First-principles data

S hopping between interstitial positions in TiAlN2 (space group I4_1/amd, tetragonal) (in its equilibrium configuration S kicks out a host N atom and occupies its site) was studied in r²SCAN+rVV10 on rescaled r²SCAN geometries (remark: not checked against measurements; the small cell strains the interstitial, raising its energy; the small cell strains the saddle, raising its energy; a lower path may have been missed; by separate channels that join only at a higher energy), where its migration energy Em within the (001) plane excluding ZPE equals 3.57 eV and its energy barrier to diffusion parallel to the (001) plane with zero-point vibrational energy from r2SCAN equals 3.57 eV.
The band of the Hf-N stretch of N bonded to two C and Hf (mixed with the skeletal bend at N bonded to two C and Hf; rock of CH3 bonded to N; 2 modes per cell) at the reacting site after the step Ge-O-H* + Hf(NMe2)4 → Ge-O-Hf(NMe2)3* + HNMe2 (earlier: GeCl4 binds at O-H and loses Cl as HCl, then H2O replaces the grafted group's Cl with OH, releasing HCl (three times)) on low-cristobalite SiO2(101) (single-silanol coverage: 4.9 nm⁻²) (cell covering 1.6 square nanometres) was studied in PBEsol (remark: such values missed their lab check in r2SCAN+rVV10; the product may have lower forms), where its ω_harm (intensity-weighted mean) equals 508 1/cm.
Within harmonic transition-state theory on optB88-vdW//rev-vdW-DF2, the dissociation of adsorbed NbCl5 into adsorbed NbCl4 and Cl on the Nb-covered, Si-terminated NbSi2(10-12) surface (16.9 Nb nm⁻²) (1.53 nm² of surface per periodic cell) (remark: the same calculation in rev-vdW-DF2 missed its lab check on clean surfaces' barriers; the surface itself rearranges; the layer rearranges into a lower form than its reference; an adsorbed state may be short-lived; it may split as it lands; counts from the reactant's rearranged layer; the top may be too high, as its layer is in a higher form than the reactant's; the layer is metastable; only an estimate, as no saddle converged; may be too fast, as any rise to the separated fragments isn't counted) is found to have a log10(kf/s⁻¹) at 200 °C of 10.5, a log10(kf/s⁻¹) at 300 °C of 10.8 and a log10(kf/s⁻¹) at 400 °C of 11.0.
Si-Br bond cleavage in SiH2(SiH3)-Br (cluster model of halogen-etched Si) by aqueous HF2⁻ (associative attack at 1 molar etchant, with 3 more water molecules included explicitly) was studied in DLPNO-CCSD(T)/CBS//B3LYP-D4 plus ωB97M-V/SMD solvation (remark: this method missed its lab check; the change with temperature is unreliable; rough, as its top isn't a saddle), where its common logarithm of the transition-state theory (TST) rate per bond per second in 1 molar etchant at 80 °C equals 7.6.
Ni on Al's site in luzonite Ga3AlAs4 (space group P-43m) (an ordered alloy) was studied in HSE06 (remark: a charge may not be stable; this method missed its lab check on levels), where its free-to-bound emission linewidth at 300 K (hole capture in charge state -2) equals 0.24 eV.
Within r²SCAN+rVV10, the etch step CH2F2(g) → CH2F (on 1 O) + F (on 2 Ga), with the surface's O-Ga formed (CH2F2 breaking its C-F bond) on bare (010) surface of β-Ga2O3 (computational cell spanning 1.37 nm² in the surface plane) (remark: the surface is metastable, as it has a lower form; charges from the smooth valence density) is found to have an atoms-in-molecules charge on the reacting gallium atom in the transition structure of 1.91 e, an atoms-in-molecules charge on the reacting oxygen atom in the transition structure of -1.19 e, an atoms-in-molecules charge on the reacting carbon atom in the transition structure of 0.81 e and an atoms-in-molecules charge on the reacting fluorine atom in the transition structure of -0.67 e.
the transition state of the gas-phase oxidative addition Ir(EtCp)(CO) + CH4 → IrH(EtCp)(CH3)(CO) (reaction path with spin multiplicity 3) was studied in ωB97X-D3(BJ), where its imag. freq. (abs. value) equals 914 1/cm, its Hirshfeld partial charge summed over the first reactant's atoms equals 0.00 e and its total spin population on the atoms of the first reactant equals 1.79.
TaCl* on Al3Ta(110) (Al-terminated) with 2.9 I per nm² pre-adsorbed (1.4 nm² of surface per periodic cell) was studied in r²SCAN+rVV10//rev-vdW-DF2 (remark: the same calculation in rev-vdW-DF2 missed its lab check on clean surfaces; an adsorbed state may be short-lived), where its reaction energy of formation from solid tantalum, gaseous HCl and gaseous H2 equals -0.74 eV and its ΔΔE_ads vs. clean surface (positive = weaker binding) equals -0.47 eV.
W(NtBu)2(NMe2)2 adsorbed on a free monolayer of WSe2 (coverage 0.66 × 10¹⁴ cm⁻², molecular state) was studied in HSE06-D3//r²SCAN+rVV10 (remark: not checked against measurements), where its adsorption energy E_ads (negative = exothermic) equals -1.30 eV.
the aqueous acid-hydrolysis intermediate for Al-Sb bond cleavage in the AlSb cluster model Al(OH)2(H2O)-SbH2 with H3O⁺ (3 further explicit waters, etchant at 1 mol/L, hydrolysis; at this point: with the bond broken and no new group other than water on the metal) was studied in ωB97M-V/SMD//B3LYP-D4, where its IAO partial charge of the leaving antimony atom equals -0.45 e.
Vacancy-mediated migration of K in ZrB2 (space group P6/mmm, hexagonal) (occupying the Zr lattice site, associated with a missing Zr atom) was studied in PBEsol on r²SCAN geometries (remark: not checked against measurements; activation energies built on it missed their lab check), where its Em in the (001) plane equals 5.05 eV, its upper bound on the migration barrier for three-dimensional diffusion equals 8.37 eV and its highest saddle-point energy for solute jumps, relative to the most stable solute–vacancy pair equals 1.72 eV.
Within r2SCAN, an In atom (bonded to 6 O; 3.65 Å from the defect) at an O vacancy with one H 2.3 Å away (charge -1; as H on metal; the missing O was bonded to 2 In and 1 Ga; the metals nearest to the vacant site are Ga at 1.4 Å, In at 1.8 Å, In at 2.2 Å, Ga at 3.3 Å and Zn at 3.5 Å) in InGaZnO4 (amorphous, quench rate = 3 K/ps) (remark: not checked against measurements; a learned potential made the glass; metals trap two of the electrons, and in HSE06 such forms are almost never as stable as charge +1; without the cell's charged background, about 0.2 eV higher per unit of positive charge; with the core hole its sign may differ) is found to have an initial-state chemical shift of the In 1s binding energy from its mean in the defect-free film of -0.21 eV and a defect-induced initial-state shift in the In 1s binding energy of the same atom of -0.08 eV.